Calculated properties

compound, symmetry, case, theory, remark, E_f [eV per atom]
trigonal CaRu2O6, P-31m, -, LDA, doubtful: it includes the strain energy of another functional's geometry, -1.9
monoclinic Sr3Al2As4, C2/m, -, PBEsol, -, -0.9
orthorhombic CdZn3Se3Te, Imm2, -, PET-OMat-S (machine-learned potential), -, -0.6
orthorhombic LaTaN2O, Pbcm, -, r2SCAN, -, -2.2
beta-B3Si, -, -, WC, doubtful: it includes the strain energy of another functional's geometry, 0.0
Zr3Ni4Si3Ge, Imm2, -, PBEsol, -, -0.9
monoclinic MgAuBiTe3, P2_1/m, -, r2SCAN, -, -0.4
rhombohedral Ta2CSb2, R-3m, "2D sheet, 1L", HSE06+D3(BJ), doubtful: it includes the strain energy of another functional's geometry, -0.3